Calculated properties

Q: What does PET-OMAD, anharmonic (SCPH), on a structure that the potential relaxed and DFT didn't give for ZrAl intermetallic (space group #166) (temperature: 1200)?
A: The static frequency of the softest supercell mode at 1200 K from SCPH with an MLIP is 38 cm⁻¹, the lowest static phonon frequency among unit-cell-doubling modes at 1200 K from SCPH using a machine-learning interatomic potential is 38 cm⁻¹, the static frequency of the lowest Γ-point optical phonon at 1200 K from SCPH with a machine-learned potential is 72 cm⁻¹, the anharmonicity score σ^A with quantum zero-point fluctuations at 1200 K from SCPH using an MLIP is 0.28, the SCPH atomic volume at 1200 K using a machine learning interatomic potential is 19.34 Å³/atom and the vibrational free energy F<sub>vib</sub> at T = 1200 K (SCPH, ML potential) is -451.2 meV per atom.